First-principles data

r2SCAN predicts that the (010) surface of K2Cu3(SeO3)4 (space group P-1) (ending in K over O) has a moment within spheres of topmost atoms (Cu) of 0.64 μB.
r2SCAN gives the (001) surface of VNiP (space group Pnma) (ending in V over P) a moment within spheres of topmost atoms (V) of 1.64 μB.